formula	space group	theory	result
Hf3Zr4Ti	Pmm2	r2SCAN	DOS at E_F with SOC 1.09 per eV per atom; SOC-corrected cohesive energy 5.57 eV atom⁻¹
CaPd2Sn2	C2/m	r2SCAN	DOS at E_F with SOC 0.32 per eV per atom
TaNbWMo	P4mm	r2SCAN	DOS at E_F with SOC 0.59 per eV per atom
YAgAu6	C2/m	r2SCAN	DOS at E_F with SOC 0.35 per eV per atom
CaLaMg4Pt2	Amm2	r2SCAN	DOS at E_F with SOC 0.58 per eV per atom; SOC-corrected cohesive energy 3.58 eV atom⁻¹
La3Ag2Au9	Immm	r2SCAN	DOS at E_F with SOC 0.43 per eV per atom
AgAu	Pmmn	r2SCAN	DOS at E_F with SOC 0.28 per eV per atom
PtAl6Ge2	P-62m	r2SCAN	DOS at E_F with SOC 0.31 per eV per atom
LaNi2BiAs	P4/nmm	r2SCAN	DOS at E_F with SOC 0.40 per eV per atom
LaAu2Ga2	I4/mmm	r2SCAN	DOS at E_F with SOC 0.48 per eV per atom
Fe2Ni3Ir5	C2/m	r2SCAN	DOS at E_F with SOC 0.77 per eV per atom; SOC-corrected cohesive energy 5.56 eV atom⁻¹
KCoTaS3	P21/m	r2SCAN	DOS at E_F with SOC 0.17 per eV per atom; SOC-corrected cohesive energy 4.77 eV atom⁻¹
Hf2VGe2	P4/mbm	r2SCAN	DOS at E_F with SOC 0.49 per eV per atom
Ag5PdTe6	C2/m	r²SCAN+rVV10	DOS at E_F with SOC 0.48 per eV per atom
Y5Si2Te	I4/mcm	r2SCAN	DOS at E_F with SOC 0.63 per eV per atom
BaLaPt2As2	P-3m1	r2SCAN	DOS at E_F with SOC 0.24 per eV per atom
La3CoIn3Sn2	P-62m	r2SCAN	DOS at E_F with SOC 0.32 per eV per atom
Y2HfAs3	I4/mmm	r2SCAN	DOS at E_F with SOC 0.26 per eV per atom
Ba3Pd7Pt2	R-3m	r2SCAN	DOS at E_F with SOC 0.72 per eV per atom
Zr5AlSn3	P63/mcm	r2SCAN	DOS at E_F with SOC 0.64 per eV per atom
CaPtAl	Pnma	r2SCAN	DOS at E_F with SOC 0.43 per eV per atom; SOC-corrected cohesive energy 4.62 eV atom⁻¹
Au4InBi	Cmcm	r2SCAN	DOS at E_F with SOC 0.32 per eV per atom
IrPtZnAl	P4mm	r2SCAN	DOS at E_F with SOC 0.20 per eV per atom; SOC-corrected cohesive energy 4.89 eV atom⁻¹
TaCo	R-3m	r2SCAN	DOS at E_F with SOC 0.85 per eV per atom; SOC-corrected cohesive energy 6.22 eV atom⁻¹